Computed values

According to HSE06@PBE, a (112̄0) slab of Mg₄SSe₃ (P6̄m2) (6.7 Å film) has an electron affinity of 2.9 eV.
At the DFT (PBEsol) level, a (100) slab of rutile tin(IV) oxide (11.9 Å film) shows an electron affinity of 6.5 eV. Experiment gives SnO2 (P42/mnm) an electron affinity of 4.8 eV.
At the DFT-LDA level, a sheet of MoSSe (P63mc) (1 layer) (remark: doubtful) shows an electron affinity of 3.7 eV.
At the DFT (PBE) level, the (001) surface of ZrTiO4 (P21) (5.1 Å film) shows an electron affinity of 1.9 eV.
At the DFT (PBE) level, a (112̄0)-oriented film of lithium gallium ditelluride (about 11 Å thick (on the ordered crystal's own axes)) shows an electron affinity of 4.5 eV.
At the r2SCAN meta-GGA level, a (100) slab of guanajuatite (dibismuth triselenide) (5.8 Å film) shows an electron affinity of 4.4 eV.
At the PBE0 level, a (112̄0) slab of rhombohedral perovskite lanthanum aluminium oxide (8.0 Å film) shows an electron affinity of 1.5 eV.
At the DFT (PBEsol) level, a (112̄0) slab of w-boron nitride (P6₃mc) (3.8 Å film) shows an electron affinity of 4.2 eV. Experimentally, BN (cubic, F-43m) has an electron affinity of -0.3 eV.